Simulation summary

Q: What does r2SCAN give for a S–Cl defect pair ($\mathrm{S_{Si}}$–$\mathrm{Cl_{i}}$) in diamond cubic Si (q = 0, point group Cs)?
A: The mean distance from S to 2 Si neighbours (for the defect's S, 64-site cell, one k-point) is 2.169 Å, the bond length Cl-Si (at the defect, 64-site cell, one k-point) is 2.135 Å and the net spin moment is 1 μB.